Calculated properties

reaction MoCp2* + H* → Mo(Cp)* + CpH* on Mo(321); optB88-vdW//rev-vdW-DF2 (remark: the same calculation in rev-vdW-DF2 missed its lab check; the saddle is only one stage's, and another may be higher; the barrier may be far too high, as the path may not begin at the reactant's lowest pose; DFT didn't follow the whole path; the saddle is mainly another motion than the bond's breaking); barrier height from the separately adsorbed reactants 1.39 eV